formula	system	method	remark	Bader effective charge of molybdenum in the ground state [e]	Q$_{Bader}$ of Mo (final state, incl. core-hole charge) [e]
bare Mo(110)	surface Mo atom (bonded to 10 Mo, and to 2 C of the adsorbate; level with the adsorbate-free surface's top heavy atom) beside intact adsorbed hexafluorobutadiene, coverage 0.89 per nm²	r²SCAN on r²SCAN+rVV10 geometries	at best metastable, as a reacted form is lower	0.29	-0.18